Computed values

vacuum-separated HfO2 (010) slab containing 6 cation layers and constructed from the monoclinic structure (space group P21/c), εxx = εyy = +1.5%, clean slab / r²SCAN+rVV10 (remark: the same calculation in HSE06 missed its lab check; the k-mesh can miss a band edge) / ionization energy (IE) from the bulk VBM to the mean vacuum level of the two faces: 8.20 eV
a free-standing (001) film of 6 cation layers cut from monoclinic (P21/c) ZrO2, with 1 × (3 O replaced by 2 N) on each face per 27 Å² cell / HSE06 on r²SCAN+rVV10 geometries (remark: not checked against measurements; the k-mesh can miss a band edge) / mean IE of the two faces: 7.31 eV / electron affinity referenced to the mean vacuum level of the two surfaces: 3.07 eV / calculated E_gap (counting any surface states): 4.23 eV
free-standing Hf0.5Zr0.5O2 slab (parent phase: tetragonal P42/nmc, orientation: (110), cation layers: 4), indices defined for lattice constants 3.6, 3.6, 5.2 Å, hafnium and zirconium occupying alternate planes, double-sided adsorption with 2 H2O per side in a 26 Å² cell / r²SCAN+rVV10 (remark: the same calculation in HSE06 missed its lab check; sensitive to the arrangement of H; the k-mesh can miss a band edge) / ionization energy (IE) from the bulk VBM to the mean vacuum level of the two faces: 5.91 eV
substrate-free brookite-type TiO2 film ((100) orientation, 2 cation layers), pristine surface, indexed using lattice parameters 9.2, 5.4 and 5.1 Å / r²SCAN+rVV10 (remark: not checked against measurements; the film left that phase as it relaxed, and what it became depends on the search; the k-mesh can miss a band edge) / mean IE of the two faces: 8.67 eV / electron affinity referenced to the mean vacuum level of the two surfaces: 4.71 eV / calculated E_gap (counting any surface states): 3.95 eV